Calculated properties

Task: estimate the r2SCAN result for CrAl5 [R-3c] (remark: metallic, and in good metals electrons carry most of the heat).
Answer: Pugh's ductility index (B/G) 1.03, longitudinal sound velocity 7.33 km s⁻¹, transverse sound velocity 4.76 km s⁻¹, mean sound speed 5.22 km s⁻¹, characteristic Debye temperature Θ 634 K and κ<sub>L</sub>,min 1.6 W/(m K)

Task: estimate the r2SCAN result for Ti<sub>3</sub>Te [Pm-3m] (remark: metallic, and in good metals electrons carry most of the heat).
Answer: Pugh's ductility index (B/G) 3.27, longitudinal sound velocity 4.96 km s⁻¹, transverse sound velocity 2.31 km s⁻¹, mean sound speed 2.60 km s⁻¹, characteristic Debye temperature Θ 297 K and κ<sub>L</sub>,min 0.78 W/(m K)